Relaxed structures from a DFT study of interstitial O near the interface of Al2SiO5 on GaN(0001)

They can include metastable forms and reference structures, such as a clean host or a free molecule. Learned potentials proposed many of the starting structures, and made any amorphous part.

A periodic cell (Al30Ga75H4N75O77Si15, charge +1, net moment 1 μB), relaxed in r2SCAN:
276
Lattice="11.4785 0 0 -0.4415 11.47 0 0.5053 -0.5656 23.5528" pbc="T T T"
N 0.492 1.676 0.012
N 2.753 3.935 0.026
N 11.183 4.73 0.026
N 10.313 7.83 0.024
N 1.019 10.111 0.002
N 3.604 0.886 0.065
N 8.097 5.555 0.081
N 7.248 8.647 0.061
N 9.402 10.875 0.059
N 5.003 6.268 0.355
N 1.89 7.051 0.374
Ga 8.463 0.714 0.493
Ga 5.383 1.482 0.542
Ga 2.27 2.184 0.649
Ga 10.683 2.978 0.636
Ga 7.596 3.727 0.566
Ga 9.9 6.016 0.635
Ga 6.798 6.865 0.646
Ga 5.852 9.858 0.586
Ga 2.816 10.538 0.603
Ga 4.496 4.438 0.662
Ga 1.451 5.203 0.656
Ga 3.683 7.589 0.694
Ga 0.552 8.364 0.694
Ga 8.978 9.084 0.701
Ga -0.3 11.389 0.668
N 8.478 0.673 2.48
N 5.406 1.434 2.514
N 7.613 3.735 2.533
N 5.851 9.876 2.547
N 2.303 2.182 2.596
N 10.694 2.958 2.588
N 4.516 4.478 2.616
N 1.442 5.244 2.632
N 9.84 6.035 2.59
N 6.754 6.808 2.605
N 0.554 8.335 2.634
N 8.962 9.092 2.627
N 2.766 10.6 2.566
N -0.328 11.37 2.602
N 3.655 7.567 2.652
Ga 6.73 0.179 3.186
Ga 3.645 0.915 3.199
Ga 0.541 1.687 3.235
Ga 8.922 2.45 3.177
Ga 5.856 3.21 3.191
Ga 2.755 3.961 3.242
Ga 11.146 4.741 3.222
Ga 8.068 5.512 3.203
Ga 4.981 6.27 3.22
Ga 1.881 7.038 3.243
Ga 7.174 8.6 3.216
Ga 4.095 9.359 3.234
Ga 1.009 10.116 3.25
Ga 9.37 10.891 3.209
Ga 10.272 7.81 3.256
N 6.729 0.168 5.144
N 8.929 2.449 5.133
N 5.846 3.216 5.143
N 3.635 0.918 5.159
N 0.544 1.68 5.186
N 2.752 3.968 5.187
N 11.143 4.743 5.17
N 8.055 5.512 5.155
N 4.962 6.275 5.165
N 1.871 7.048 5.192
N 10.269 7.817 5.197
N 7.164 8.587 5.167
N 4.079 9.349 5.18
N 0.994 10.114 5.195
N 9.373 10.879 5.161
Ga 11.575 -0.099 5.831
Ga 8.49 0.678 5.793
Ga 5.396 1.439 5.784
Ga 2.312 2.187 5.82
Ga 10.692 2.958 5.787
Ga 7.609 3.722 5.777
Ga 4.521 4.492 5.791
Ga 1.432 5.256 5.801
Ga 9.821 6.024 5.789
Ga 6.722 6.792 5.784
Ga 3.647 7.556 5.804
Ga 0.559 8.333 5.832
Ga 8.93 9.095 5.801
Ga 5.838 9.859 5.81
Ga 2.757 10.614 5.836
N 8.496 0.673 7.741
N 5.385 1.444 7.728
N 10.695 2.957 7.736
N 7.605 3.718 7.726
N 4.506 4.495 7.736
N 1.432 5.259 7.744
N 9.829 6.024 7.73
N 6.71 6.784 7.729
N 3.646 7.552 7.747
N 11.563 -0.112 7.794
N 2.303 2.183 7.781
N 0.567 8.345 7.785
N 8.93 9.079 7.753
N 5.826 9.852 7.76
N 2.747 10.604 7.794
Ga 8.049 5.516 8.322
Ga 6.719 0.182 8.351
Ga 3.645 0.911 8.412
Ga 0.522 1.679 8.393
Ga 8.936 2.456 8.378
Ga 5.827 3.228 8.363
Ga 2.75 3.985 8.383
Ga 11.149 4.739 8.353
Ga 4.946 6.269 8.4
Ga 1.89 7.042 8.385
Ga 10.273 7.81 8.365
Ga 7.156 8.565 8.367
Ga 4.063 9.315 8.438
Ga 9.344 10.855 8.421
Ga 0.991 10.126 8.474
N 8.061 5.529 10.245
N 6.709 0.205 10.273
N 8.941 2.47 10.337
N 5.815 3.244 10.303
N 2.73 3.985 10.344
N 11.153 4.731 10.297
N 1.892 7.037 10.311
N 10.305 7.793 10.309
N 7.141 8.548 10.306
N 3.642 0.909 10.372
N 0.499 1.67 10.353
N 4.935 6.25 10.35
N 4.051 9.29 10.396
N 9.293 10.838 10.395
N 0.977 10.158 10.483
Ga 5.407 1.449 10.939
Ga 2.283 2.188 10.872
Ga 7.59 3.772 10.866
Ga 1.421 5.28 10.928
Ga 9.821 6.016 10.851
Ga 6.707 6.762 10.906
Ga 0.585 8.309 10.934
Ga 5.835 9.864 10.887
Ga 11.472 -0.09 11.029
Ga 8.43 0.702 10.974
Ga 10.692 2.981 10.967
Ga 4.496 4.493 11.007
Ga 8.9 9.008 10.994
Ga 3.632 7.504 11.108
Ga 2.807 10.6 11.122
H 9.026 8.634 12.476
O 5.958 10.275 12.607
O 2.237 2.036 12.74
O 7.554 3.813 12.711
O 9.767 5.633 12.689
O 6.816 6.41 12.693
O 0.998 8.2 12.735
O 8.319 1.073 12.842
O 5.464 1.784 12.801
O 4.166 4.146 12.845
O 1.137 5.453 12.807
O 11.045 0.336 12.86
O 11.099 3.116 12.871
O 3.553 7.056 12.883
O 3.286 10.658 12.899
Al 0.597 1.713 13.473
Al 3.874 2.222 13.545
Al 7.103 2.255 13.461
Al 11.122 4.795 13.454
Al 8.165 5.43 13.494
Al 2.107 6.646 13.733
Al 9.487 0.161 13.873
O 8.12 10.068 13.972
Si 6.433 10.056 14.091
Si 0.555 8.83 14.164
Al 6.361 7.046 14.327
Si 4.27 4.76 14.374
O 10.49 8.935 14.401
Si 2.858 10.857 14.423
O 1.361 10.189 14.461
O 8.151 7.057 14.589
O 5.933 8.648 14.677
O 3.464 0.977 14.771
O 5.513 5.615 14.826
Al 8.849 8.645 14.839
O 8.634 4.515 14.912
O 4.143 3.236 15.037
O 2.848 5.382 14.962
O 1.105 7.509 15.031
O 6.47 -0.277 15.127
O 0.732 1.479 15.116
O 7.067 2.458 15.137
O 11.131 5.181 15.219
O 9.611 0.742 15.457
O 3.558 10.294 15.84
Si 9.705 4.715 16.017
Al 11.538 6.706 16.382
O 8.678 9.275 16.404
Al 3.739 2.161 16.489
Si 6.617 2.458 16.635
Al 5.203 11.024 16.644
Al 1.06 0.907 16.653
Al 2.448 4.702 16.672
O 5.335 1.412 16.825
O 9.93 3.314 16.849
O 1.356 3.352 16.804
O 0.754 10.619 16.922
Al 9.4 1.306 17.024
O 9.745 6.063 16.973
O 1.518 6.108 17.204
O 2.704 0.979 17.326
O 4.111 6.892 17.338
O 11.172 8.12 17.341
O 6.305 3.827 17.365
O 6.901 6.931 17.427
Al 2.646 10.633 17.403
O 3.735 3.756 17.5
O 7.727 1.659 17.593
O 6.549 10.169 17.726
Al 11.461 3.189 17.774
Si 8.151 9.71 17.812
O 11.216 1.362 17.919
Si 0.39 9.394 17.944
Al 2.568 7.287 18.064
O 2.028 9 18.12
O 9.328 -0.273 18.241
Al 8.503 6.783 18.194
Si 5.491 7.055 18.176
O 4.208 10.759 18.21
Al 5.089 4.017 18.689
O 8.469 8.481 18.823
O 11.195 4.156 19.152
O 5.565 5.723 19.204
O 5.203 8.313 19.182
Al 5.465 10.08 19.219
O 11.211 10.124 19.198
Al 10.726 0.087 19.267
Al 7.431 1.82 19.429
O 8.748 5.402 19.359
O 9.057 2.63 19.527
O 2.355 6.625 19.621
O 6.04 2.862 19.743
Si 9.69 4.175 19.76
O 7.004 0.135 19.979
O 3.766 4.28 20.159
Si 3.041 5.695 20.657
O 10.701 0.91 20.881
Al 5.837 5.945 20.938
O 5.344 9.988 21.099
O 11.412 5.933 21.233
O 1.763 -0.402 21.285
O 1.445 2.647 21.257
O 9.364 7.477 21.306
O 2.95 8.945 21.28
O 8.027 9.964 21.339
O 7.605 2.01 21.389
O 10.076 3.791 21.361
O 6.405 7.516 21.364
O 0.305 8.576 21.391
Al 9.412 2.126 21.515
O 4.206 6.531 21.465
Si 6.699 10.849 21.488
O 4.617 2.251 21.606
Si 6.152 2.884 21.604
Al 3.132 3.274 21.619
Al 4.606 8.392 21.57
Al 0.895 1.029 21.691
Al 0.407 4.308 21.671
O 6.391 4.505 21.658
Al 7.931 8.257 21.715
O 2.145 4.936 21.765
Si 10.864 7.298 21.782
Si 1.561 9.537 21.76
H 4.092 0.369 22.597
H 8.612 5.009 22.614
H 9.907 10.243 22.592
N 7.158 -0.338 23.277
N 9.46 1.914 23.427
N 6.328 2.688 23.497
N 4.64 8.712 23.508

A periodic cell (Al30Ga75H4N75O77Si15), relaxed in r2SCAN:
276
Lattice="11.4785 0 0 -0.4415 11.47 0 0.5053 -0.5656 23.5528" pbc="T T T"
N 3.587 0.974 0.042
N 11.127 4.789 0.02
N 7.236 8.727 0.047
N 1.008 10.222 0.013
N 8.031 5.619 0.08
N 10.276 7.9 0.064
N 9.387 10.944 0.075
N 4.967 6.356 0.319
N 2.721 4.065 0.39
Ga 8.412 0.746 0.545
Ga 7.569 3.772 0.525
Ga 5.393 1.472 0.562
Ga 2.241 2.243 0.636
Ga 10.65 3.036 0.644
Ga 1.375 5.389 0.584
Ga 9.838 6.079 0.633
Ga 6.734 6.958 0.628
Ga 3.622 7.649 0.601
Ga 0.557 8.436 0.648
Ga 5.842 9.928 0.598
Ga 2.821 10.612 0.595
Ga 0.116 -0.005 0.678
Ga 4.524 4.568 0.712
Ga 8.945 9.158 0.713
N 8.471 0.727 2.519
N 5.392 1.495 2.522
N 7.587 3.786 2.495
N 0.1 -0.033 2.599
N 2.282 2.232 2.594
N 10.685 3.017 2.585
N 1.413 5.355 2.576
N 9.815 6.093 2.578
N 6.744 6.88 2.599
N 3.608 7.633 2.583
N 0.556 8.395 2.579
N 8.954 9.159 2.633
N 5.84 9.924 2.569
N 2.759 10.671 2.554
N 4.525 4.547 2.653
Ga 6.719 0.227 3.196
Ga 3.634 0.977 3.203
Ga 0.524 1.746 3.242
Ga 8.907 2.509 3.17
Ga 5.854 3.257 3.203
Ga 2.725 4.037 3.19
Ga 11.128 4.807 3.197
Ga 8.042 5.567 3.181
Ga 4.962 6.367 3.186
Ga 1.868 7.121 3.23
Ga 10.27 7.872 3.227
Ga 7.169 8.664 3.218
Ga 4.081 9.412 3.208
Ga 1.002 10.176 3.225
Ga 9.364 10.951 3.223
N 6.729 0.224 5.148
N 8.928 2.506 5.12
N 5.845 3.269 5.141
N 2.742 4.028 5.143
N 11.146 4.796 5.138
N 8.052 5.559 5.129
N 4.956 6.339 5.136
N 3.634 0.978 5.154
N 0.545 1.736 5.182
N 1.871 7.104 5.166
N 10.274 7.873 5.166
N 7.17 8.64 5.161
N 4.075 9.402 5.157
N 0.994 10.171 5.167
N 9.379 10.936 5.164
Ga 11.582 -0.046 5.828
Ga 8.496 0.733 5.793
Ga 5.397 1.49 5.786
Ga 2.313 2.252 5.811
Ga 10.691 3.014 5.775
Ga 7.614 3.775 5.771
Ga 4.511 4.552 5.761
Ga 1.432 5.31 5.778
Ga 9.825 6.078 5.758
Ga 6.724 6.843 5.759
Ga 3.645 7.613 5.79
Ga 0.561 8.391 5.808
Ga 8.939 9.148 5.79
Ga 5.84 9.908 5.794
Ga 2.756 10.668 5.819
N 8.515 0.722 7.739
N 5.397 1.491 7.724
N 10.704 3.002 7.716
N 7.62 3.76 7.711
N 4.508 4.54 7.705
N 1.44 5.307 7.711
N 9.842 6.071 7.692
N 6.724 6.831 7.694
N 3.65 7.601 7.724
N 0.584 8.399 7.747
N 8.945 9.134 7.733
N 5.843 9.9 7.737
N 11.579 -0.06 7.784
N 2.314 2.239 7.769
N 2.759 10.659 7.771
Ga 6.738 0.225 8.338
Ga 5.837 3.283 8.344
Ga 11.161 4.782 8.332
Ga 8.064 5.562 8.29
Ga 10.293 7.86 8.326
Ga 7.175 8.608 8.346
Ga 3.654 0.964 8.405
Ga 0.532 1.732 8.389
Ga 8.953 2.503 8.384
Ga 2.751 4.043 8.381
Ga 4.96 6.314 8.359
Ga 1.89 7.086 8.364
Ga 4.081 9.369 8.403
Ga 9.365 10.902 8.424
Ga 1.004 10.174 8.456
N 8.087 5.565 10.204
N 10.335 7.846 10.246
N 6.747 0.238 10.259
N 0.518 1.719 10.343
N 8.969 2.508 10.347
N 5.839 3.294 10.277
N 2.73 4.04 10.337
N 11.169 4.76 10.259
N 4.963 6.291 10.292
N 1.894 7.073 10.283
N 7.173 8.586 10.278
N 4.087 9.343 10.346
N 3.67 0.959 10.37
N 9.335 10.882 10.402
N 1.004 10.202 10.453
Ga 7.614 3.817 10.847
Ga 9.858 6.071 10.785
Ga 5.456 1.495 10.9
Ga 2.296 2.239 10.872
Ga 6.732 6.796 10.86
Ga 0.598 8.352 10.919
Ga 5.868 9.893 10.869
Ga 11.523 -0.038 11.033
Ga 8.465 0.733 10.975
Ga 10.727 3.032 11.002
Ga 4.509 4.548 10.981
Ga 1.401 5.326 10.962
Ga 3.652 7.552 11.018
Ga 8.942 9.031 10.976
Ga 2.831 10.629 11.085
H 9.123 8.648 12.442
O 9.81 5.758 12.594
O 6.861 6.395 12.633
O 6.082 10.275 12.589
O 2.277 2.022 12.733
O 7.62 3.823 12.703
O 1.016 8.273 12.707
O 5.575 1.768 12.768
O 4.232 4.125 12.78
O 1.046 5.515 12.82
O 3.611 7.103 12.763
O 11.156 0.353 12.89
O 8.398 1.049 12.873
O 11.161 3.154 12.894
O 3.308 10.547 12.858
Al 3.952 2.222 13.437
Al 8.257 5.435 13.428
Al 7.189 2.268 13.464
Al 0.658 1.771 13.57
Al 11.001 4.836 13.579
Al 2.232 6.588 13.662
Al 9.582 0.058 13.818
O 8.235 9.949 13.988
Si 6.55 9.977 14.061
Si 0.654 8.814 14.178
Al 6.366 6.968 14.264
Si 4.276 4.725 14.359
Si 2.902 10.804 14.376
O 10.599 8.769 14.507
O 1.368 10.232 14.495
O 9.264 4.47 14.585
O 8.155 6.92 14.585
O 5.985 8.582 14.616
O 3.614 0.917 14.665
O 2.905 5.41 14.791
O 5.583 5.524 14.798
O 4.265 3.165 14.91
Al 8.938 8.482 14.851
O 1.426 7.57 15.011
O 7.185 2.636 15.148
O 6.181 11.099 15.134
O 0.922 1.686 15.237
O 9.83 0.54 15.412
O 11.312 5.351 15.427
O 3.602 10.208 15.781
Si 9.825 4.777 16.06
Al 3.932 2.004 16.257
Al 0.665 6.636 16.35
O 8.671 9.013 16.442
Si 6.806 2.241 16.613
Al 5.242 10.825 16.581
O 5.499 1.247 16.701
Al 1.172 1.112 16.824
O 9.979 3.368 16.823
Al 9.471 0.701 17.019
O 9.304 5.924 17.019
O 0.776 10.672 17.06
O 2.89 0.915 17.21
O 4.003 3.541 17.27
O 11.403 7.947 17.265
Al 2.665 10.566 17.359
O 7.929 1.389 17.459
O 1.306 2.943 17.584
O 1.659 5.832 17.596
O 6.667 6.852 17.566
O 3.948 6.917 17.659
O 6.491 9.893 17.676
O 6.564 3.298 17.839
Al 2.473 4.22 17.848
Si 8.064 9.409 17.826
Si 0.419 9.312 17.937
O 10.99 1.168 18.032
Al 11.136 3.012 18.032
O 2.043 8.964 18.208
O 4.225 10.665 18.15
Al 8.277 6.597 18.262
O 8.851 10.841 18.262
Si 5.337 7.02 18.418
Al 2.471 7.223 18.517
Al 5.064 3.86 18.726
O 8.347 8.265 18.913
Al 7.242 1.852 19.193
O 11.123 9.879 19.213
Al 5.477 10.123 19.235
O 10.929 4.149 19.303
Al 10.609 -0.183 19.368
O 5.433 5.597 19.363
O 5.119 8.32 19.445
O 3.308 4.014 19.452
O 8.488 5.389 19.585
O 6.93 0.141 19.669
O 8.771 2.645 19.694
Si 9.428 4.162 19.918
O 5.863 2.676 20.054
O 2.118 6.856 20.155
O 10.604 0.801 20.894
Al 2.792 3.367 20.95
O 1.173 2.648 21.1
Al 5.743 5.995 21.075
O 5.396 10.206 21.139
O 1.705 -0.352 21.227
O 9.366 7.616 21.325
O 2.982 9.069 21.345
O 8.023 10.12 21.265
Si 7.218 -0.296 21.411
O 11.381 5.968 21.365
O 6.413 7.557 21.407
O 7.642 1.341 21.54
Al 9.298 1.981 21.537
O 9.894 3.74 21.478
O 0.351 8.592 21.463
Al 4.7 8.555 21.526
Si 2.55 6.38 21.614
O 4.171 6.636 21.589
Al 0.78 1.028 21.676
Si 5.782 3.007 21.709
Al 11.709 4.281 21.665
O 6.347 4.516 21.666
O 2.124 4.793 21.695
Al 7.911 8.404 21.681
O 4.162 2.72 21.788
Si 10.827 7.373 21.843
Si 1.562 9.624 21.786
H 4.066 0.412 22.575
H 8.551 5.08 22.614
H 9.858 10.325 22.608
N 7.162 -0.351 23.387
N 6.249 2.694 23.429
N 2.321 6.642 23.409
N 0.975 1.187 23.531
N 9.434 1.941 23.466
N 4.635 8.796 23.504

A periodic cell (Al30Ga75H4N75O77Si15, charge -1, net moment 1 μB), relaxed in r2SCAN:
276
Lattice="11.4785 0 0 -0.4415 11.47 0 0.5053 -0.5656 23.5528" pbc="T T T"
N 3.544 0.922 0.044
N 0.42 1.69 0.04
N 0.971 10.146 0.011
N 2.638 3.968 0.088
N 11.099 4.75 0.073
N 8.019 5.576 0.112
N 10.257 7.85 0.063
N 7.182 8.668 0.091
N 9.345 10.886 0.095
N 1.844 7.073 0.382
Ga 7.509 3.741 0.549
Ga 8.383 0.698 0.552
Ga 5.333 1.484 0.563
Ga 4.444 4.528 0.577
Ga 6.66 6.87 0.621
Ga 3.689 7.556 0.596
Ga 5.784 9.887 0.582
Ga 2.785 10.547 0.577
Ga 2.208 2.202 0.668
Ga 10.6 2.992 0.658
Ga 1.361 5.242 0.715
Ga 9.815 6.04 0.66
Ga 0.513 8.39 0.698
Ga 8.907 9.094 0.72
Ga -0.359 11.397 0.689
N 8.436 0.689 2.522
N 5.356 1.462 2.526
N 7.558 3.749 2.518
N 2.258 2.197 2.605
N 10.642 2.977 2.604
N 4.475 4.512 2.553
N 9.788 6.059 2.609
N 6.691 6.826 2.583
N 3.62 7.578 2.589
N 0.515 8.363 2.637
N 8.918 9.113 2.643
N 5.802 9.898 2.556
N 2.728 10.623 2.551
N -0.372 11.393 2.616
N 1.387 5.27 2.666
Ga 6.679 0.196 3.193
Ga 3.602 0.932 3.201
Ga 0.497 1.711 3.242
Ga 8.868 2.473 3.184
Ga 5.797 3.246 3.174
Ga 2.725 3.989 3.214
Ga 11.094 4.764 3.234
Ga 8.007 5.537 3.183
Ga 4.929 6.291 3.193
Ga 1.856 7.069 3.222
Ga 7.122 8.614 3.198
Ga 4.051 9.362 3.203
Ga 0.976 10.143 3.243
Ga 9.33 10.908 3.226
Ga 10.234 7.835 3.255
N 6.703 0.198 5.149
N 8.901 2.476 5.137
N 5.816 3.246 5.128
N 8.025 5.536 5.138
N 4.932 6.299 5.144
N 3.61 0.948 5.158
N 0.521 1.71 5.189
N 2.732 3.993 5.165
N 11.115 4.766 5.174
N 1.852 7.078 5.173
N 10.246 7.846 5.193
N 7.14 8.612 5.152
N 4.052 9.373 5.159
N 0.973 10.148 5.186
N 9.352 10.908 5.171
Ga 11.557 -0.069 5.832
Ga 8.469 0.704 5.797
Ga 5.373 1.471 5.778
Ga 2.291 2.221 5.816
Ga 10.667 2.983 5.786
Ga 7.581 3.75 5.766
Ga 4.493 4.519 5.777
Ga 1.414 5.283 5.775
Ga 9.796 6.05 5.772
Ga 6.696 6.818 5.757
Ga 3.625 7.583 5.786
Ga 0.544 8.362 5.809
Ga 8.906 9.121 5.79
Ga 5.815 9.882 5.788
Ga 2.738 10.642 5.822
N 8.497 0.704 7.746
N 5.38 1.48 7.722
N 10.69 2.984 7.729
N 7.599 3.746 7.714
N 4.495 4.523 7.721
N 1.429 5.289 7.718
N 9.825 6.057 7.707
N 6.706 6.819 7.697
N 3.641 7.587 7.728
N 8.925 9.12 7.738
N 5.826 9.888 7.736
N 11.562 -0.071 7.792
N 2.298 2.224 7.78
N 0.568 8.387 7.754
N 2.745 10.647 7.778
Ga 6.716 0.214 8.337
Ga 11.147 4.769 8.33
Ga 8.045 5.551 8.289
Ga 10.276 7.849 8.327
Ga 7.155 8.596 8.346
Ga 3.64 0.953 8.409
Ga 0.521 1.719 8.4
Ga 8.936 2.491 8.378
Ga 5.821 3.266 8.354
Ga 2.74 4.028 8.391
Ga 4.947 6.299 8.364
Ga 1.878 7.073 8.355
Ga 4.066 9.357 8.402
Ga 9.351 10.885 8.425
Ga 0.991 10.164 8.454
N 8.076 5.566 10.204
N 6.729 0.239 10.26
N 8.962 2.506 10.338
N 5.827 3.288 10.291
N 11.161 4.758 10.261
N 4.958 6.281 10.301
N 1.888 7.072 10.274
N 10.325 7.845 10.251
N 7.159 8.585 10.279
N 4.078 9.347 10.349
N 3.659 0.959 10.372
N 0.518 1.721 10.359
N 2.731 4.039 10.357
N 9.334 10.872 10.406
N 0.999 10.208 10.454
Ga 7.608 3.818 10.836
Ga 9.848 6.069 10.781
Ga 8.46 0.724 10.949
Ga 5.436 1.491 10.923
Ga 2.299 2.238 10.897
Ga 6.724 6.796 10.866
Ga 0.594 8.355 10.902
Ga 5.859 9.895 10.874
Ga 11.518 -0.036 11.042
Ga 10.717 3.032 10.999
Ga 4.507 4.543 11.009
Ga 1.396 5.328 10.951
Ga 3.648 7.555 11.002
Ga 8.928 9.024 10.983
Ga 2.826 10.635 11.093
H 9.076 8.617 12.446
O 9.806 5.763 12.595
O 6.867 6.422 12.645
O 6.094 10.292 12.589
O 7.624 3.842 12.688
O 1.055 8.322 12.682
O 8.418 1.053 12.826
O 5.565 1.802 12.788
O 2.299 2.073 12.764
O 4.261 4.143 12.841
O 1.054 5.549 12.804
O 3.626 7.138 12.751
O 11.172 0.381 12.902
O 11.157 3.178 12.892
O 3.349 10.643 12.857
Al 7.213 2.262 13.408
Al 8.253 5.455 13.434
Al 3.967 2.302 13.521
Al 0.671 1.808 13.574
Al 11.015 4.862 13.558
Al 2.235 6.639 13.636
Al 9.592 0.11 13.826
O 8.253 10.003 13.98
Si 0.689 8.883 14.147
Si 6.568 10.026 14.065
Al 6.401 7.027 14.274
Si 4.296 4.803 14.399
Si 2.951 10.894 14.381
O 10.627 8.848 14.458
O 1.423 10.286 14.475
O 9.207 4.5 14.621
O 8.188 6.982 14.577
O 6.011 8.635 14.635
O 3.644 1 14.716
O 2.919 5.49 14.779
O 5.608 5.595 14.817
Al 8.972 8.546 14.837
O 4.264 3.269 15.041
O 1.428 7.624 14.975
O 6.646 -0.306 15.122
O 7.352 2.501 15.076
O 0.912 1.757 15.242
O 9.814 0.621 15.417
O 11.299 5.388 15.354
O 3.665 10.299 15.779
Si 9.829 4.837 16.057
Al 0.606 6.696 16.276
Al 4.018 2.144 16.428
O 8.737 9.116 16.42
Si 6.909 2.405 16.565
Al 5.315 10.938 16.597
Al 1.239 1.205 16.816
O 5.604 1.392 16.757
O 10.031 3.452 16.858
Al 9.516 0.844 17.028
O 9.423 6.044 17.006
O 0.824 10.791 17.001
O 11.452 8.053 17.202
O 2.946 1.008 17.252
O 6.7 3.783 17.332
Al 2.74 10.677 17.335
O 1.7 5.916 17.411
O 7.963 1.544 17.532
O 1.403 3.059 17.555
O 4.057 3.575 17.606
O 4.072 6.849 17.686
O 6.747 6.868 17.676
O 6.553 9.954 17.668
Si 8.139 9.491 17.815
Si 0.485 9.418 17.852
O 11.075 1.258 18.018
Al 11.24 3.097 18.022
Al 2.513 4.369 17.959
O 2.129 9.074 18.041
Al 2.515 7.336 18.235
O 4.301 10.761 18.15
Al 8.381 6.647 18.296
O 8.911 10.951 18.255
Si 5.419 6.978 18.542
Al 5.509 4.004 18.594
O 8.46 8.344 18.886
O 11.22 9.963 19.154
Al 5.505 10.099 19.23
Al 10.711 -0.1 19.34
Al 7.447 1.658 19.302
O 11.047 4.101 19.386
O 5.122 8.345 19.448
O 8.624 5.365 19.521
O 5.525 5.583 19.49
O 7.074 -0.001 19.743
O 8.911 2.59 19.729
O 6.112 2.712 19.703
O 2.972 4.603 19.667
O 1.959 7.025 19.831
Si 9.526 4.152 19.956
Si 2.708 5.902 20.633
O 10.619 0.826 20.905
O 5.321 10.19 21.142
O 1.64 -0.38 21.272
O 1.286 2.681 21.32
O 11.231 5.922 21.298
O 4.023 6.559 21.35
O 2.939 9.101 21.287
O 4.448 2.649 21.443
O 6.325 7.51 21.436
O 9.299 7.611 21.364
O 0.282 8.568 21.448
O 7.973 10.073 21.387
Si 7.139 -0.387 21.488
O 7.443 1.511 21.464
Si 6.078 2.842 21.543
O 9.915 3.727 21.53
O 6.664 4.351 21.508
Al 5.72 5.845 21.484
Al 4.606 8.477 21.454
Al 9.3 2.01 21.558
Al 0.789 1.036 21.735
Al 11.729 4.305 21.721
Al 7.827 8.342 21.75
Al 2.902 3.368 21.753
O 2.031 4.998 21.819
Si 10.778 7.337 21.83
Si 1.513 9.573 21.771
H 4.032 0.367 22.575
H 8.531 5.013 22.645
H 9.824 10.261 22.628
N 7.109 -0.345 23.37
N 6.236 2.672 23.428
N 9.374 1.89 23.458
N 5.459 5.716 23.504
N 4.59 8.729 23.47
